Simulation summary

We ran rev-vdW-DF2 on PtSeS (Pm) (Pm order with 46% unlike pairs) and found that its energy relative to the P2/m ordering with 67% unlike pairs is 5.345 meV atom⁻¹.